InAl3P3As(010) (#8), 4.0 Å film
functional: HSE06
surface energy: 0.68 J/m²

EuNiGe3(100) (#107), 6.4 Å film
functional: HSE06
remark: doubtful: it includes the strain energy of another functional's geometry
surface energy: 0.87 J/m²

Pt4Ni3Sn(100) (#139), 7.8 Å film
functional: SevenNet-0 (machine-learned potential)
surface energy: 1.51 J/m²

BaSc4Al5(101) (#123), 13.6 Å film
functional: rev-vdW-DF2
remark: doubtful: it includes the strain energy of another functional's geometry
surface energy: 1.31 J/m²